CsKS (P42/mmc, tetragonal)
functional: DFT (r2SCAN)
enthalpy of formation: -1.20 eV atom⁻¹

NaLiSc2Te4 (I-4, tetragonal)
functional: DFT (r2SCAN)
enthalpy of formation: -1.21 eV atom⁻¹

SrScTe3 (C2/m)
functional: DFT (r2SCAN)
enthalpy of formation: -1.42 eV atom⁻¹

TeAsI (P63mc, hexagonal)
functional: DFT (r2SCAN)
remark: doubtful: it includes the strain energy of another functional's geometry
enthalpy of formation: -0.19 eV atom⁻¹

Ca5MgS6 (C2/m, monoclinic)
functional: WC
remark: doubtful: it includes the strain energy of another functional's geometry
enthalpy of formation: -2.09 eV atom⁻¹

Mo4B2SnGe (P-6m2)
functional: SCAN
enthalpy of formation: -0.17 eV atom⁻¹

HfZrTa2Si2 (I4mm, tetragonal)
functional: vdW-DF-cx
remark: doubtful: it includes the strain energy of another functional's geometry
enthalpy of formation: -0.71 eV atom⁻¹

Cd2HgZn3Te6 (P3m1, trigonal)
functional: optB86b-vdW
remark: doubtful: it includes the strain energy of another functional's geometry
enthalpy of formation: -0.32 eV atom⁻¹

α2-Ti3Al
functional: DFT (r2SCAN)
enthalpy of formation: -0.31 eV atom⁻¹
experimental value: formation enthalpy = -0.2602 eV/atom (300 K)

Hf2ZrGeO8 (C222, orthorhombic)
functional: SCAN+rVV10
enthalpy of formation: -3.33 eV atom⁻¹

WTlOBr4 (C2/m, monoclinic)
functional: r²SCAN+rVV10
enthalpy of formation: -1.21 eV atom⁻¹

AgIrS2 (R-3m, rhombohedral)
functional: DFT (LDA)
enthalpy of formation: -0.37 eV atom⁻¹

HfSi6C2Ge5 (R3m)
functional: DFT (r2SCAN)
enthalpy of formation: 0.14 eV atom⁻¹

TiAu4Ag (C2/m)
functional: DFT-PBEsol
enthalpy of formation: -0.23 eV atom⁻¹

PtNO2F6 (Cmmm, orthorhombic)
functional: rVV10
enthalpy of formation: -1.07 eV atom⁻¹

PtCuAg2 (P4mm, tetragonal)
functional: hybrid DFT (HSE06)
remark: doubtful: it includes the strain energy of another functional's geometry
enthalpy of formation: -0.06 eV atom⁻¹

Zn2Si (P-3m1, trigonal)
functional: MACE-MPA-0 (machine-learned potential)
remark: doubtful: it relaxed to a cell whose proportions differ from the given one's by over 8%
enthalpy of formation: 0.19 eV atom⁻¹

AlGa2B2P5 (Imm2, orthorhombic)
functional: DFT (LDA)
enthalpy of formation: -0.32 eV atom⁻¹

YNiCuZn (R3m, rhombohedral)
functional: vdW-DF-C09
enthalpy of formation: -0.30 eV atom⁻¹

K2HfCl2I4 (C2/m, monoclinic)
functional: LAK
remark: doubtful: it includes the strain energy of another functional's geometry
enthalpy of formation: -1.78 eV atom⁻¹

In3SbSeS (Cmcm, orthorhombic)
functional: TM
remark: doubtful: it includes the strain energy of another functional's geometry
enthalpy of formation: -0.33 eV atom⁻¹

Sc2Zr2Cu (I4/mmm, tetragonal)
functional: revTPSS
remark: doubtful: it includes the strain energy of another functional's geometry
enthalpy of formation: -0.07 eV atom⁻¹

Pt2AgCu5 (I4/mmm, tetragonal)
functional: r²SCAN+SOC
enthalpy of formation: -0.07 eV atom⁻¹

HfZr2C3 (P3m1, trigonal)
functional: RPA@r²SCAN
enthalpy of formation: -0.30 eV atom⁻¹

YSbV2O8 (I-4m2, tetragonal)
functional: r²SCAN+D3(BJ)-ATM
enthalpy of formation: -2.65 eV atom⁻¹

TiHfSb (I4mm, tetragonal)
functional: DFT (r2SCAN)
enthalpy of formation: -0.45 eV atom⁻¹

NaCuC2 (P4/mmm, tetragonal)
functional: hybrid DFT (HSE06)
enthalpy of formation: 0.29 eV atom⁻¹

V4Pt (C2/m, monoclinic)
functional: AM05
remark: doubtful: it includes the strain energy of another functional's geometry
enthalpy of formation: -0.27 eV atom⁻¹

Sn4O5 (I4/m, tetragonal)
functional: MACE-MPA-0 (machine-learned potential)
enthalpy of formation: -1.19 eV atom⁻¹

VBiO5 (C2/c)
functional: DFT (r2SCAN)
enthalpy of formation: -1.61 eV atom⁻¹

TiHfCr4 (F-43m, cubic)
functional: MS-PBEl
enthalpy of formation: 0.04 eV atom⁻¹

Al7As2Sb5 (R3m)
functional: DFT-PBEsol
enthalpy of formation: -0.18 eV atom⁻¹